Simulation summary

Q: What does ωB97X-D3(BJ) give for gaseous B(GeH3)Cl2⁺ (doublet, cation of: dichloro(germyl)borane)?
A: The d(B–Ge) is 2.392 angstrom, the distance between the central B atom and a coordinating Cl atom is 1.671 angstrom, the Cl–B–Cl interatomic angle is 140 degrees and the angle subtended at B by Cl and Ge is 110 degrees.

Task: estimate the ωB97X-D3(BJ) result for gaseous B(GeH3)Cl2 (name: dichloro(germyl)borane).
Answer: d(B–Ge) 2.062 angstrom, distance between the central B atom and a coordinating Cl atom 1.744 angstrom, Cl–B–Cl interatomic angle 119 degrees, Cl-B-Ge bond angle (min.) 120 degrees and largest ∠Cl–B–Ge 121 degrees